First-principles data

As1 Cr1 S4, ultrathin sheet, at the lattice parameters of CrPS₄ | HSE06 | largest spin moment on one atom: 2.992 μB